Calculated properties

Q: What does r2SCAN give for La₃NiAg (space group C2/m)?
A: The formation energy is -0.2 eV per atom.

Q: What does r²SCAN+rVV10 give for Cu₂Br₃F (space group C2/m)?
A: The formation energy is -0.7 eV per atom.

Task: estimate the r2SCAN result for KLi₃Pa₄O₁₂ (space group Im3̄).
Answer: formation energy -3.3 eV per atom

Q: What does r2SCAN give for Pd₂TiSn (space group I4/mmm)?
A: The formation energy is -0.6 eV per atom.

Task: estimate the r2SCAN result for Co₅Ru (space group Cm).
Answer: formation energy 0.1 eV per atom

Task: estimate the r2SCAN result for VCrIrSi (space group F4̄3m).
Answer: formation energy -0.5 eV per atom

Q: What does r2SCAN give for Co₆InAs₄ (space group P6̄m2)?
A: The formation energy is 0.0 eV per atom.

Task: estimate the r2SCAN result for La2Zr3Ge4 (space group P21/c).
Answer: formation energy -0.9 eV per atom

Task: estimate the r2SCAN result for Ni₂RuIr (space group Cm).
Answer: formation energy 0.0 eV per atom

Task: estimate the r2SCAN result for La₃Mg₄Cu₄ (space group Immm).
Answer: formation energy -0.1 eV per atom

Task: estimate the r²SCAN+rVV10 result for C₂₀H₁₀F₄I₂N₄ (space group P1̄).
Answer: formation energy -0.1 eV per atom

Q: What does r2SCAN give for In₂S₃ (indium(III) sulfide) (space group R3̄)?
A: The formation energy is -0.7 eV per atom.
As measured, In2S3 (I41/amd) has a formation enthalpy of -355.8 kJ/mol, or -0.7375 eV/atom (298 K).

Task: estimate the r2SCAN result for BaAg₂In₁₀ (space group Fmmm).
Answer: formation energy -0.2 eV per atom

Task: estimate the r2SCAN result for EuPtCd (space group Pnma).
Answer: formation energy -0.8 eV per atom

Task: estimate the r2SCAN result for Na₂MnScS₄ (space group P2/m).
Answer: formation energy -1.5 eV per atom

Q: What does r²SCAN+rVV10 give for Sb₃AsTe₆ (space group P2₁/m)?
A: The formation energy is -0.1 eV per atom.

Task: estimate the r2SCAN result for LaAsO₃ (space group R3m).
Answer: formation energy -2.5 eV per atom

Q: What does r2SCAN give for Nb12RhAu3 (space group Pmmm)?
A: The formation energy is -0.2 eV per atom.

Q: What does r2SCAN give for Cs₂SiH₆ (space group P3̄m1)?
A: The formation energy is -0.3 eV per atom.

Task: estimate the r2SCAN result for La₂Au₃Zn₅ (space group Ibam).
Answer: formation energy -0.6 eV per atom

Q: What does r²SCAN+rVV10 give for C₁₅H₁₉N (space group P1̄)?
A: The formation energy is -0.1 eV per atom.

Q: What does r²SCAN+U give for Mn3SnO8 (space group P2)?
A: The formation energy is -1.8 eV per atom.

Q: What does r2SCAN give for Li4CdAl3 (space group P-4m2)?
A: The formation energy is -0.2 eV per atom.

Q: What does r²SCAN+rVV10 give for TaH6C2O2Br3 (space group P-1)?
A: The formation energy is -0.8 eV per atom.

Task: estimate the r2SCAN result for SrGe(AsO₄)₂ (space group C2/m).
Answer: formation energy -1.9 eV per atom

Task: estimate the r2SCAN result for Ba₂NiPd₃Sn₄ (space group P4̄m2).
Answer: formation energy -0.6 eV per atom

Task: estimate the r2SCAN result for ErAlGe (space group Cmcm).
Answer: formation energy -0.7 eV per atom

Task: estimate the r2SCAN result for CuAu₂GeSe₄ (space group I4̄).
Answer: formation energy -0.1 eV per atom

Q: What does r²SCAN+rVV10 give for Cs₂Cu₂PaS₄ (space group C2/m)?
A: The formation energy is -1.3 eV per atom.

Task: estimate the r2SCAN result for RhPd2Sb6 (space group P-31m).
Answer: formation energy -0.3 eV per atom

Q: What does r²SCAN+U+rVV10 give for C₇H₁₄MnO₁₂ (space group P1̄)?
A: The formation energy is -1.0 eV per atom.

Q: What does r2SCAN give for BaCoPdSb₂ (space group P4/nmm)?
A: The formation energy is -0.6 eV per atom.